PdRhCa2H6 (Fm-3m)
functional: DFT-r2SCAN
ρ(300 K) for 8 nm × 8 nm wire from r2SCAN: 11.3 μΩ·cm

La4As3Te (Cmmm)
functional: DFT-r2SCAN
ρ(300 K) for 8 nm × 8 nm wire from r2SCAN: 54.0 μΩ·cm

YRu2As2 (I4/mmm)
functional: DFT-r2SCAN
ρ(300 K) for 8 nm × 8 nm wire from r2SCAN: 27.2 μΩ·cm

Ti2CN (R-3m)
functional: DFT-r2SCAN
ρ(300 K) for 8 nm × 8 nm wire from r2SCAN: 24.1 μΩ·cm